DFT results

DFT (PBEsol) predicts that Cu2SeSO8 (Amm2) has a formation energy from the elements of -0.87 eV per atom.

r2SCAN meta-GGA gives TaBiAs2O10 (Pm) (remark: doubtful: it includes the strain energy of another functional's geometry) a formation energy from the elements of -1.39 eV per atom.